1. hexagonal gallium mononitride, substitutional manganese impurity at the gallium site next to a substitutional magnesium impurity at the gallium site (Mn_{Ga}–Mg_{Ga}), charge -1, spin 2, about Cs symmetry, nucleus: Ga with 4 N at 1.95 to 1.96 Å, 3.17 Å from the atom with the most spin, mean of 2 alike: HSE06 (remark: the isotropic part lacks core polarization) isotropic ⁶⁹Ga hyperfine coupling a 8.76 MHz, axial ⁶⁹Ga hyperfine coupling b (A∥ = a + 2b) 0.66 MHz